First-principles data

Crystal, Symmetry, Functional, Result
Sr₂Ag₄In₃Al, P-4m2, r²SCAN, Ag–Al nearest-neighbor distance 2.75 Å; Ag–In nearest-neighbor distance 2.75 Å; Sr–Ag nearest-neighbor distance 3.50 Å
ZrRuB₄, Cmmm, r²SCAN, NN B–B separation 1.69 Å; Ru–B nearest-neighbor distance 2.21 Å; Zr–B nearest-neighbor distance 2.55 Å
Nb₁₄RhSn, Cmmm, r²SCAN, NN Nb–Nb separation 2.79 Å; Nb–Rh nearest-neighbor distance 2.80 Å; Nb–Sn nearest-neighbor distance 2.87 Å
Hf₂ZrTaCo₈, R3m, r²SCAN, NN Co–Co separation 2.42 Å; Zr–Co nearest-neighbor distance 2.80 Å; Ta–Co nearest-neighbor distance 2.81 Å; Hf–Co nearest-neighbor distance 2.83 Å